When the (11-20) surface of MgZn4S3Te2 in R3m (6.0 Å film) is calculated with LDA (remark: doubtful: it includes the strain energy of another functional's geometry), the E_surf is 0.4 J/m².

When the (110) surface of YSc2InN4 in Imma (6.9 Å film) is calculated with HSE06, the computed minimum direct energy gap is 2.249 eV.

When a neutral Y vacancy (7-fold site) in Y2MnS4 in Cmc21 (28-atom cell) is calculated with r²SCAN (remark: not the ground state), the computed largest Eg near the Fermi energy is 0.389 eV and the computed energy gap between occupied and unoccupied states is 0.000 eV.

When a 2D form of lithium tin bromide LiSnBr₃ is calculated with LDA, the IP is 6.7 eV.

When Pd₃In intermetallic in Pm-3m, No. 221 is calculated with WC, the mean density of states in a window of roughly ±0.4 eV centred on EF is 0.737 states/eV per atom.

We ran HSE06 on a neutral platinum-on-rhodium antisite (Pt_Rh) (site 1 of 2) in RuRh₂Pt intermetallic in I-4m2, No. 119 (supercell size: 32 atoms) and found that its mean density of states in a window of roughly ±0.4 eV centred on EF is 0.880 states/eV per atom.

We ran HSE06 on Y2PtAl6Ge4 in R-3m and found that its mean density of states in a window of roughly ±0.4 eV centred on EF is 0.183 states/eV per atom.

When Ga₂SiSe in I-42d, No. 122 is calculated with HSE06, the computed bandgap is 1.8 eV.

We ran PET-MAD-S 1.6 (machine-learned potential) on Ba₆Zn₆Ge₃Sn₂Si in P-62m, No. 189 and found that its heat of formation is -0.6 eV/atom.

We ran PBEsol on Sn₂Ge₃SeTe₄ in R3m, No. 160 (remark: without LO-TO splitting) and found that its top zone-centre optical mode is 167 cm-1.

When a copper-on-cobalt substitution (Cu_Co) (next to 6 Fe and 2 Mn) in MnFe₅Co₆ intermetallic in C2/m, No. 12 (site fraction 1/12) is calculated with HSE06, the mean density of states in a window of roughly ±0.4 eV centred on EF is 0.195 states/eV per atom, the spin polarization around the Fermi energy is 23.13 %, the net spin magnetisation per cell is 57.85 Bohr magnetons and the largest on-site spin moment is 3.701 Bohr magnetons.

When a gallium-on-aluminum substitution (Ga_Al) in L12 AlPt₃ (site fraction 1/8) is calculated with r2SCAN+SOC (remark: doubtful: it includes the strain energy of another functional's geometry), the energy of substitution is 1.0 eV.

When a neutral scandium monovacancy (V_Sc) in LaScAl₄ intermetallic in C2/m, No. 12 (supercell size: 36 atoms, reference: pure elements) is calculated with LDA (remark: doubtful: it includes the strain energy of another functional's geometry), the formation energy is 1.6 eV.

We ran HSE06+D3(BJ) on a tellurium-on-sulfur substitution (Te_S) (site 2 of 4) in vanadium tin niobium sulfide VSn₂NbS₈ in P2/m, No. 10 (site fraction 1/16) and found that its mean density of states in a window of roughly ±0.4 eV centred on EF is 0.052 states/eV per atom, its spin polarization around the Fermi energy is 34.57 %, its net spin magnetisation per cell is 4 Bohr magnetons and its largest on-site spin moment is 1.779 Bohr magnetons.

We ran PBEsol on the (0 0 1) surface of Pt₂Cu₅ intermetallic in C2/c, No. 15 (13.6 Å thick layer) and found that its mean density of states in a window of roughly ±0.2 eV centred on EF is 0.419 states/eV per atom.

When a selenium-on-chlorine substitution (Se_Cl) in a sheet of ZrBrCl (dopant: Se, 8.33%) is calculated with HISS, the net spin magnetisation per cell is 1 Bohr magnetons and the largest on-site spin moment is 0.626 Bohr magnetons.

We ran r²SCAN on FeCo₈ intermetallic in C2/m, No. 12 and found that its mean atomic volume is 11 A^3/atom.

When a gallium-on-tin substitution (Ga_Sn) in RbSnBi intermetallic in P6₃mc, No. 186 (site fraction 1/8) is calculated with PBEsol (remark: doubtful), the net spin magnetisation per cell is 0.111 Bohr magnetons and the largest on-site spin moment is 0.023 Bohr magnetons.

When the (11-20) surface of ScAuIn intermetallic in P-6m2, No. 187 (11.6 Å thick layer) is calculated with MGGAC, the mean density of states in a window of roughly ±0.2 eV centred on EF is 0.797 states/eV per atom.

When a (110)-cut slab of tungsten titanium oxide WTiO₄ (~7 Å slab cut parallel to the {100} planes of the tetragonal parent structure) is calculated with PBEsol+DMFT, the highest long-lived on-site d-electron moment in the paramagnetic (PM) phase is 0.101 Bohr magnetons and the instantaneous d-shell moment (maximum over sites) is 1.285 Bohr magnetons.

We ran HSE06 on a silicon-on-gallium substitution (Si_Ga) in WNi₆Ga intermetallic in P4/mmm, No. 123 (site fraction 1/4) and found that its mean density of states in a window of roughly ±0.4 eV centred on EF is 0.528 states/eV per atom.

When a (010) film of Nb3Pd (about 9 Å thick ({110} on the underlying cubic axes)) is calculated with r²SCAN, the mean density of states in a window of roughly ±0.2 eV centred on EF is 0.992 states/eV per atom.

We ran sX-LDA on a (100)-cut slab of strontium trisulfide (slab thickness of about 13 Å) and found that its computed minimum direct energy gap is 1.906 eV.

We ran r²SCAN on Pb substituting for Cu in Cu2CdSiS4 in Pmn21 (1 in 8) and found that its computed largest Eg near the Fermi energy is 1.447 eV and its computed energy gap between occupied and unoccupied states is 0.000 eV. In experiments on undoped Cu2CdSiS4 (wurtz-stannite, Pmn21), the band gap is 2.45 eV (300 K, indirect).